Compound; Space group; System; Functional; Remark; Result
Ga vacancy near the interface of Al2O3 on GaN(0001); -; depth 6.1 Å in GaN, interface 1 = Ga-polar (0001) GaN meeting Al2O3, 4 N nearest neighbours; DFT-HSE06; "one site in one model; the defect moves or rebonds away from this site; not converged with the cell's size; this method missed its lab check; includes rebonding"; mass-weighted displacement ΔQ between the charge states (+2/0) 12.1 amu^½ Å
amorphous Si3N4 with 4.3 NH2 and 4.3 NH per nm²; -; "tetrakis(dimethylamido)hafnium adsorbed on a full inhibitor layer of HCOOH (bound by HCOOH + NH2* → CHO2* + NH3; 4.3 per nm²), 1.16 nm² cell"; transition-state theory on ωB97M-V//r²SCAN+rVV10; "not checked against measurements; one patch of a glass that a learned potential made; the slab has a lower form; with estimated vibrations"; "Arrhenius activation energy of molecular desorption (250 °C) 1.07 eV; log10 of the rate constant of molecular desorption in s⁻¹ (150 °C) 8.7; log10 of the rate constant of molecular desorption in s⁻¹ (250 °C) 11.2; log10 of the rate constant of molecular desorption in s⁻¹ (350 °C) 12.8"
amorphous 1:4:1 indium-gallium-zinc oxide; -; "O atom (bonded to 3 Ga; 2.77 Å from the defect) at an O vacancy holding one H (charge +1; as H on metal; the missing O was bonded to 1 In and 2 Ga; nearest metals Ga at 1.9 Å, In at 2.5 Å, Ga at 2.9 Å, Ga at 2.9 Å and Ga at 3.3 Å)"; DFT-r2SCAN; "not checked against measurements; a learned potential made the glass; without the cell's charged background, about 0.2 eV higher per unit of positive charge; with the core hole its sign may differ"; "initial-state O 1s binding-energy shift (relative to its element's mean in the defect-free film) 0.48 eV; initial-state O 1s binding-energy shift (relative to the same atom without the defect) -0.05 eV"
ruthenium oxide RuO2; P42/mnm; -; DFT-r2SCAN; run without spin, though r2SCAN would give the crystal moments; "mean Bader charge of Ru 1.82 e; mean Bader charge of O -0.91 e"
Si3Ge (P-4m2) with B on 3.12% of the Ge sites (3.8×10²⁰ cm⁻³); -; ordered alloy, periodic array of neutral dopants, at the undoped r2SCAN lattice, no spin-orbit coupling; TASK on r²SCAN geometries; not checked against measurements; Fermi level below the valence band edge (undoped host with as many holes in jellium) 0.209 eV
Sr-Mg compound SrMg; Pm-3m; geometry optimized at the r²SCAN level; HSE06 + Boltzmann transport with a constant relaxation time; the same calculation in r2SCAN missed its lab check on Hall coefficients for a constant mean free path; ordinary weak-field Hall coefficient at 295 K (negative if electron-like) 1.21 ×10⁻¹⁰ m³/C
gaseous IrO2(OH)2; -; name: dihydroxodioxoiridium; ωB97M-V//ωB97X-D3(BJ); -; "O 2p share of the extra electron's orbital in the relaxed anion 91 %; Ir 5d share of the extra electron's orbital in the relaxed anion 7 %; root-mean-square radius of the extra electron's orbital in the relaxed anion 1.9 Å"
pristine Cu(111); -; "RuO4 adsorbed on a full inhibitor layer of aniline (bound by aniline → C6H6N* + ½ H2; 5.4 per nm²), 1.48 nm² surface unit cell"; transition-state theory on rev-vdW-DF2//r²SCAN+rVV10; "not checked against measurements; with estimated vibrations"; "Arrhenius activation energy of molecular desorption (250 °C) 0.43 eV; log10 of the rate constant of molecular desorption in s⁻¹ (150 °C) 10.2; log10 of the rate constant of molecular desorption in s⁻¹ (250 °C) 11.2; log10 of the rate constant of molecular desorption in s⁻¹ (350 °C) 11.9"